Calculated properties

compound; case; method; remark; lg(k_fwd/s⁻¹) at 200 °C; lg(k_fwd/s⁻¹) at 300 °C; lg(k_fwd/s⁻¹) at 400 °C; log10 of the reactive sticking probability at 300 °C, assuming no blocking by the layer
reaction Ru(EtCp)(dmpd)* → Ru(CH3C(CH2)CHC(CH2)CH2)(EtCp)* + H* on Ru(10-15) precovered with 1.2 (EtCp) per nm²; 1.69 nm² cell, dmpd: 2,4-dimethylpentadienyl; harmonic transition-state theory on RPBE//rev-vdW-DF2; may be too fast, as any rise to the separated fragments isn't counted; 4.5; 5.9; 7.0; -5.6